Computed values

## trigonal Mo2V (space group P-3m1, trigonal)
GGA-PBEsol results
bulk modulus: 255 GPa

## Cu2GaBS4 (space group I-4)
r²SCAN results
bulk modulus: 103 GPa

## Ca6SnSe2S6 (space group Fm-3m)
HISS+SOC results
bulk modulus: 52 GPa

## orthorhombic ordered In0.5Al0.5S (space group Pnma, orthorhombic)
PET-OMat-S (machine-learned potential) results
bulk modulus: 15 GPa

## orthorhombic HfTa2Si6 (space group C222, orthorhombic)
PET-OMat-S (machine-learned potential) results
bulk modulus: 167 GPa

## Cs3SbS3 (space group R3m)
GGA-PBEsol results
bulk modulus: 12 GPa

## In3BN2SbP (space group Cm)
GGA-PBEsol results
bulk modulus: 87 GPa

## tetragonal CdLiRbS2 (space group I-4m2, tetragonal)
GGA-PBEsol results
bulk modulus: 27 GPa

## monoclinic Hg2Cd4S3TeSe2 (space group Cm, monoclinic)
Stillinger-Weber (force field) results
bulk modulus: 56 GPa

## rhombohedral Au2NiIr2 (space group R-3m, rhombohedral)
GGA-PBEsol results
bulk modulus: 248 GPa

## CaYCo2Ge2 (space group P-3m1)
PET-OMat-S (machine-learned potential) results
remark: doubtful: it relaxed to a cell whose proportions differ from the given one's by over 8%
bulk modulus: 81 GPa

## monoclinic InMgTlI2Br4 (space group C2, monoclinic)
GGA-PBEsol results
bulk modulus: 18 GPa

## tetragonal TlCs4Br5 (space group I4, tetragonal)
LDA results
bulk modulus: 22 GPa

## orthorhombic GaIr (space group Pnma, orthorhombic)
GGA-PBEsol results
bulk modulus: 216 GPa

## MgO2 (space group Pa-3)
r²SCAN results
bulk modulus: 146 GPa

## rhombohedral AlPt2Sr (space group R-3m, rhombohedral)
GGA-PBEsol results
bulk modulus: 73 GPa